DFT results

Slack's formula on r2SCAN+U's elastic constants run on Co₈OsO₄(SO₄)₇ (Pm, #6) finished: lattice thermal conductivity at 300 K from the Slack model = 1.9 W/mK
Slack's formula on r2SCAN+rVV10's elastic constants run on Sc4Zr9S24 (C2/m) finished: lattice thermal conductivity at 300 K from the Slack model = 1.5 W/mK
Slack's formula on r2SCAN's elastic constants run on AgBiCu₁₅Ga₈Al₇Te₃₂ (P4̄, #81) finished: lattice thermal conductivity at 300 K from the Slack model = 0.6 W/mK
Slack's formula on r2SCAN+rVV10's elastic constants run on B₃AsO₆ (P2₁2₁2₁, #19) finished: lattice thermal conductivity at 300 K from the Slack model = 1.5 W/mK
Slack's formula on r2SCAN+U+rVV10's elastic constants run on Na₂Co₅O₁₀ (P1̄, #2) finished: lattice thermal conductivity at 300 K from the Slack model = 2.8 W/mK
Slack's formula on r2SCAN's elastic constants run on Ca₄HfTi₃O₁₂ (P2₁/c, #14) finished: lattice thermal conductivity at 300 K from the Slack model = 9.9 W/mK